Computed values

According to DFT (LDA), the (110) surface of Li2PdGa in F-43m (10.6 Å film) has a density of states within about 0.2 eV of the Fermi level of 0.349 states/eV per atom.
At the DFT-PBE level, CaBe2Ge2-type LaNi2As2 shows a density of states within about 0.2 eV of the Fermi level of 0.439 states/eV per atom.
According to DFT-PBE, NbGeCSi in P3m1 has a density of states within about 0.2 eV of the Fermi level of 0.363 states/eV per atom and a mean Fermi velocity of 5.643 10⁵ m/s.
At the DFT-PBEsol level, a (10-10) film of ZrN (about 8 Å thick) shows a density of states within about 0.2 eV of the Fermi level of 0.394 states/eV per atom.
According to WC, the (100) facet of SnSi2CGe2 in I-4m2 (3.7 Å film) (remark: doubtful) has a density of states within about 0.2 eV of the Fermi level of 0.089 states/eV per atom.
According to DFT-PBE, the (001) facet of Al in Fm-3m (10.1 Å film) (remark: doubtful: the k-mesh, or the interpolation on it, may be too coarse) has a density of states within about 0.2 eV of the Fermi level of 0.458 states/eV per atom.
According to vdW-DF-C09, the (110) facet of bcc V (16.7 Å film) has a density of states within about 0.2 eV of the Fermi level of 1.653 states/eV per atom.
According to DFT-PBEsol, the (110) facet of CrRu2Si in Fm-3m (4.1 Å film) (remark: not the ground state; doubtful) has a density of states within about 0.2 eV of the Fermi level of 0.739 states/eV per atom.
According to DFT-PBEsol, Ti2CrN3 in Immm has a density of states within about 0.2 eV of the Fermi level of 0.359 states/eV per atom, a spin polarisation near the Fermi level of -20.93 %, a shear modulus (Hill average) of 179.2 GPa, a Young's modulus (Hill average) of 445.9 GPa, a largest spin moment on one atom of 1.766 μB and a Poisson's ratio (Hill average) of 0.244.
At the DFT-PBEsol level, CsCl-type FeRh shows a density of states within about 0.2 eV of the Fermi level of 1.010 states/eV per atom, a mean Fermi velocity of 3.033 10⁵ m/s, a spin polarisation near the Fermi level of -75.43 % and a largest spin moment on one atom of 3.104 μB. As measured, it has an ordered moment of 3.3 μB (CsCl type, for Fe, antiferromagnetic phase, neutron diffraction).
At the rVV10 level, ordered FePS1.5Se1.5 in Cm shows a density of states within about 0.2 eV of the Fermi level of 0.639 states/eV per atom, a spin polarisation near the Fermi level of -25.39 % and a largest spin moment on one atom of 3.159 μB.
According to PBE+D3(BJ), the (100) facet of MgCu2SnSe4 in C2/m (12.6 Å film) has a density of states within about 0.2 eV of the Fermi level of 0.391 states/eV per atom.